[DFT-r2SCAN] cubic NaPt₃O₄ (sodium platinum oxide) (Pm3̄n, cubic), N incorporated on the O sublattice, on 1 of 16 sublattice sites: near-Fermi-level density of states (DOS, window half-width ≈ 0.4 eV) = 0.240 states/eV per atom
[DFT (LDA)] SrPd4Bi2 (I4/mcm), Au substituting for Pd, 12.5% Au: near-Fermi-level density of states (DOS, window half-width ≈ 0.4 eV) = 0.488 states/eV per atom
[r2SCAN+D3(BJ)] trigonal Hf₄S₃Se₃Te₂ (P3m1, trigonal), neutral Hf vacancy (site 1 of 4), supercell of 36 atoms: near-Fermi-level density of states (DOS, window half-width ≈ 0.4 eV) = 0.312 states/eV per atom
[optPBE-vdW] cubic TiAl₃, Nb incorporated on the Ti sublattice, on 1 of 8 sublattice sites: near-Fermi-level density of states (DOS, window half-width ≈ 0.4 eV) = 0.569 states/eV per atom
[HSEsol] UMoN4 (P4/mmm): near-Fermi-level density of states (DOS, window half-width ≈ 0.4 eV) = 0.271 states/eV per atom
[optB88-vdW] 1T-TiTe2 (P-3m1), Zn substituting for Ti, 1 in 9: near-Fermi-level density of states (DOS, window half-width ≈ 0.4 eV) = 0.532 states/eV per atom
[DFT-r2SCAN] UNiB4 (I4/mmm): near-Fermi-level density of states (DOS, window half-width ≈ 0.4 eV) = 0.645 states/eV per atom, spin polarisation near the Fermi level = 38.55 %, maximum spin magnetic moment on a single atom = 1.859 μ_B
[r2SCAN+SOC] rock-salt ScSe (Fm3̄m, cubic), Re incorporated on the Sc sublattice, on 1 of 16 sublattice sites: near-Fermi-level density of states (DOS, window half-width ≈ 0.4 eV) = 0.561 states/eV per atom
[WC] hexagonal YAuSi (yttrium gold silicide) (P6₃mc, hexagonal), neutral Au vacancy, supercell of 24 atoms: near-Fermi-level density of states (DOS, window half-width ≈ 0.4 eV) = 0.468 states/eV per atom
[r2SCAN+D3(BJ)] monoclinic intermetallic Pt₃Ag (C2/m, monoclinic): near-Fermi-level density of states (DOS, window half-width ≈ 0.4 eV) = 1.008 states/eV per atom
[HSEsol] tetragonal intermetallic CoAl₂ (P4/mmm, tetragonal), Cd incorporated on the Al sublattice, on 1 of 16 sublattice sites: near-Fermi-level density of states (DOS, window half-width ≈ 0.4 eV) = 0.277 states/eV per atom
[DFT (LDA)] tetragonal Ag₂CuSbS₄ (I4̄2m, tetragonal), Cl incorporated on the S sublattice, on 1 of 16 sublattice sites: near-Fermi-level density of states (DOS, window half-width ≈ 0.4 eV) = 0.335 states/eV per atom
[DFT-PBEsol] Rh3CuAl2 (P4/mmm): near-Fermi-level density of states (DOS, window half-width ≈ 0.4 eV) = 0.604 states/eV per atom
[DFT-PBEsol] orthorhombic intermetallic Pt₂NiCu₅ (Pbam, orthorhombic), neutral Ni on the Cu site (site 3 of 3), supercell of 32 atoms: near-Fermi-level density of states (DOS, window half-width ≈ 0.4 eV) = 0.896 states/eV per atom
[DFT-PBEsol] rhombohedral Sc₂GeTe (R3̄m, rhombohedral): near-Fermi-level density of states (DOS, window half-width ≈ 0.4 eV) = 0.247 states/eV per atom
[DFT-PBEsol] trigonal Nb₆InS₈ (niobium indium sulfide) (P3, trigonal), neutral S vacancy (site 2 of 4), supercell of 30 atoms: near-Fermi-level density of states (DOS, window half-width ≈ 0.4 eV) = 0.352 states/eV per atom
[DFT-PBEsol] Ge3SiC4 (Pm): near-Fermi-level density of states (DOS, window half-width ≈ 0.4 eV) = 0.221 states/eV per atom
[DFT-HSE06] tetragonal SrScSb (strontium scandium antimonide) (P4/nmm, tetragonal), neutral Sr interstitial, supercell of 24 atoms: near-Fermi-level density of states (DOS, window half-width ≈ 0.4 eV) = 0.597 states/eV per atom
[DFT-PBEsol] Fe3NiN (Pm-3m): near-Fermi-level density of states (DOS, window half-width ≈ 0.4 eV) = 1.127 states/eV per atom, spin polarisation near the Fermi level = -40.41 %, maximum spin magnetic moment on a single atom = 2.045 μ_B
[DFT-HSE06] hexagonal intermetallic Mg₄Zn₃ (P6/mmm, hexagonal), neutral He interstitial, supercell of 42 atoms: near-Fermi-level density of states (DOS, window half-width ≈ 0.4 eV) = 0.268 states/eV per atom
[DFT-PBEsol] trigonal Mg₃Y₃IrAgCu (P3, trigonal), neutral Ag on the Mg site, supercell of 27 atoms: near-Fermi-level density of states (DOS, window half-width ≈ 0.4 eV) = 0.739 states/eV per atom
[rVV10] orthorhombic La₂Ni₉Si (lanthanum nickel silicide) (Cmmm, orthorhombic): near-Fermi-level density of states (DOS, window half-width ≈ 0.4 eV) = 0.940 states/eV per atom
[DFT-r2SCAN] SrPd12 (Immm): near-Fermi-level density of states (DOS, window half-width ≈ 0.4 eV) = 1.309 states/eV per atom
[DFT-HSE06] monoclinic Cu₂Cr₃TaS₈ (copper chromium tantalum sulfide) (P2/m, monoclinic), Cd incorporated on the Cu sublattice, on 1 of 4 sublattice sites (remark: not the ground state): near-Fermi-level density of states (DOS, window half-width ≈ 0.4 eV) = 0.034 states/eV per atom, spin polarisation near the Fermi level = -95.14 %, M_tot per cell = 17 μ_B, maximum spin magnetic moment on a single atom = 2.970 μ_B
[GAM] Mg2YPd5 (I4/mmm), Pb substituting for Mg, 1 in 8: near-Fermi-level density of states (DOS, window half-width ≈ 0.4 eV) = 0.364 states/eV per atom
[DFT-r2SCAN] tetragonal KNa₂NiO₂ (potassium sodium nickel oxide) (I4/mmm, tetragonal), Mn incorporated on the Ni sublattice, on 1 of 5 sublattice sites (remark: doubtful: the cells may be in different spin or electronic states, so their differences needn't come from the stated change): near-Fermi-level density of states (DOS, window half-width ≈ 0.4 eV) = 0.090 states/eV per atom, spin polarisation near the Fermi level = -98.99 %
[HISS] orthorhombic intermetallic TiCoPtCu (Pmmm, orthorhombic), Cd incorporated on the Cu sublattice, on 1 of 8 sublattice sites: near-Fermi-level density of states (DOS, window half-width ≈ 0.4 eV) = 0.283 states/eV per atom
[MS0] monoclinic TiTa₂VSi₈ (titanium tantalum vanadium silicide) (C2, monoclinic), neutral Ti on the Si site (next to 2 Si, 4 Ta and 2 V), supercell of 36 atoms: near-Fermi-level density of states (DOS, window half-width ≈ 0.4 eV) = 0.416 states/eV per atom
[DFT-HSE06] CaPt3Al2 (P6/mmm), neutral Al vacancy, 36-atom cell: near-Fermi-level density of states (DOS, window half-width ≈ 0.4 eV) = 0.272 states/eV per atom
[TASK] YbPd (Pm-3m): near-Fermi-level density of states (DOS, window half-width ≈ 0.4 eV) = 0.305 states/eV per atom
[MVS] Y7Pd2Se2 (Imm2), neutral Pd vacancy, 33-atom cell: near-Fermi-level density of states (DOS, window half-width ≈ 0.4 eV) = 0.824 states/eV per atom
[DFT (LDA)] hexagonal Nb₄AlC₂As (P6̄m2, hexagonal), neutral Al interstitial, supercell of 32 atoms: near-Fermi-level density of states (DOS, window half-width ≈ 0.4 eV) = 0.396 states/eV per atom